rhombohedral BaSb2B2O7 (space group R32), Al_B, 1 out of 6; DFT (PBEsol) (remark: doubtful: the cell isn't fully relaxed); ΔE_sub: -1.13 eV